| formula | space group | method | result |
|---|---|---|---|
| CH3O3 | P21/c | r²SCAN+rVV10 | mean Bader basin volume (C) 4.5 Å³; mean Bader basin volume (H) 1.5 Å³; mean Bader basin volume (O) 16.1 Å³ |
| CaPd5Ga2 | Immm | r2SCAN meta-GGA | mean Bader basin volume (Ca) 14.1 Å³; mean Bader basin volume (Pd) 19.4 Å³; mean Bader basin volume (Ga) 13.6 Å³ |
| C8H5N4NaO4 | P-1 | r²SCAN+rVV10 | mean Bader basin volume (Na) 8.4 Å³; mean Bader basin volume (C) 8.1 Å³; mean Bader basin volume (O) 19.3 Å³; mean Bader basin volume (N) 19.9 Å³; mean Bader basin volume (H) 2.3 Å³ |
| Cu2MgSiSe3S | Cm | r2SCAN meta-GGA | mean Bader basin volume (Cu) 15.0 Å³; mean Bader basin volume (Mg) 6.9 Å³; mean Bader basin volume (Si) 8.3 Å³; mean Bader basin volume (Se) 31.8 Å³; mean Bader basin volume (S) 27.9 Å³ |